Simulation summary

DFT-PBEsol predicts that N diffusion along the coincidence interface of Cu(111) with N-terminated TiN(111) (coincidence-site match of 4:3 surface cells, θ = 30°, TiN strain -2.4%, -2.4%) (remark: the same calculation in r2SCAN missed its lab check; an idealized interface) has a relative energy of substitutional N, referenced to the most stable N state there of 0.31 eV and an energy difference between interstitial N and the most stable state of N there of 0.00 eV.